With r2SCAN0, we obtain for rhombohedral InAlN2 in R-3m a calculated band gap of 4.19 eV. Experiment gives Al0.5In0.5N (alloy, wurtzite, P63mc) an optical gap of 2.56 eV (film, sputtered on sapphire, degenerate n-type 10^20-10^21 cm-3, Burstein-Moss shifted). Calculations on tetragonal WNi3Zn2 in P4/mmm with MS-B86bl yield a volume of 12.1 Å³ per atom. With r2SCAN, we obtain for tetragonal AlHfTaO6 in P42nm (on the lattice of ScHfTaO6) (remark: without LO-TO splitting) a highest zone-center phonon of 762 cm⁻¹. Calculations on TiGaSi in Cmcm (-0.8% uniaxial strain along [010]) with HSE06 (remark: without LO-TO splitting) yield a highest zone-center phonon of 401 cm⁻¹.